Simulation summary

According to PBEsol ΔSCF on r2SCAN+rVV10 geometries, a Cl atom (in Cl4W; bonded to W, and to Hf of the surface; Cl-W 2.44 Å, Cl-surface Hf 2.73 Å; one of 2 alike) of the adsorbed product of the step O-H* + WCl5 → O-WCl4* + HCl on hydroxylated monoclinic HfO2(-111), with 2.3 terminal OH and 2.3 bridging OH per nm² (coverage 0.76 per nm²) (remark: its lab check passed, but had no case like this; the product may have lower forms) has a Cl 2p3/2 binding energy (referenced to the vacuum level of the adsorbate-free surface, calibrated to one measured line) of 203.96 eV.